Calculated properties

1. α-cristobalite SiO2(101) slab with single (Q3) silanols at a coverage of 4.9 nm⁻², Si atom (in F2Si; bonded to 2 F, and to O and Si of the surface) of reacted SiF2 (turned into F2HOSi (with OH from the slab, on Si)), surface coverage 0.61 nm⁻²: HSE06 ΔSCF on r2SCAN+rVV10 geometries (remark: its lab check passed, but had no case like this; other products may be lower) core-level Si 2p3/2 binding energy (from the vacuum level of the adsorbate-free surface, calibrated to one measured line) 108.71 eV, core-level Si 2p3/2 binding-energy shift (relative to the substrate's own line) 0.02 eV